DFT results

Compound  Symmetry  Case  Theory  Result
Ge2As2Se5  P-3m1  gap: HSE06, wavelength: 589, thickness: 500  r²SCAN with spin-orbit coupling, by independent particles and with the shift to HSE06's gap  polarization anisotropy of the absorption onset with spin-orbit coupling 0.10 eV; α at 589 nm with spin–orbit interaction 102.96 per μm; solar cell efficiency limit η_max at 500 nm absorber thickness including spin-orbit interaction 20.9 %; electronic part of the relative permittivity at the IPA level with spin-orbit effects 38.59
Ca2P2Se6  P2_1/c  gap: HSE06, wavelength: 589, thickness: 500  r²SCAN with spin-orbit coupling, by independent particles and with the shift to HSE06's gap  polarization anisotropy of the absorption onset with spin-orbit coupling 0.06 eV; α at 589 nm with spin–orbit interaction 0.00 per μm; solar cell efficiency limit η_max at 500 nm absorber thickness including spin-orbit interaction 2.4 %; electronic part of the relative permittivity at the IPA level with spin-orbit effects 6.27; Abbe number with SOC 11.6
NaSbSe2  C2/c  gap: HSE06, wavelength: 589, thickness: 500  r²SCAN with spin-orbit coupling, by independent particles and with the shift to HSE06's gap  polarization anisotropy of the absorption onset with spin-orbit coupling 0.79 eV; α at 589 nm with spin–orbit interaction 14.18 per μm; solar cell efficiency limit η_max at 500 nm absorber thickness including spin-orbit interaction 21.7 %; electronic part of the relative permittivity at the IPA level with spin-orbit effects 10.43
Cs2PoI6  Fm-3m  gap: HSE06, wavelength: 589, thickness: 500  an independent-particle absorption spectrum with spin-orbit coupling (PBE, with HSE06's shift)  polarization anisotropy of the absorption onset with spin-orbit coupling 0.00 eV; optical birefringence at λ = 589 nm with spin-orbit interaction 0.000
Ca4AsCl5  P-3m1  gap: HSE06, wavelength: 589, thickness: 500  r²SCAN with spin-orbit coupling, by independent particles and with the shift to HSE06's gap  polarization anisotropy of the absorption onset with spin-orbit coupling 0.02 eV; α at 589 nm with spin–orbit interaction 0.00 per μm; solar cell efficiency limit η_max at 500 nm absorber thickness including spin-orbit interaction 4.1 %; electronic part of the relative permittivity at the IPA level with spin-orbit effects 3.54; Abbe number with SOC 11.3
Ba2OTe  P4/nmm  gap: HSE06, wavelength: 589, thickness: 500  r²SCAN with spin-orbit coupling, by independent particles and with the shift to HSE06's gap  polarization anisotropy of the absorption onset with spin-orbit coupling 0.82 eV; α at 589 nm with spin–orbit interaction 0.00 per μm; solar cell efficiency limit η_max at 500 nm absorber thickness including spin-orbit interaction 9.3 %; electronic part of the relative permittivity at the IPA level with spin-orbit effects 4.87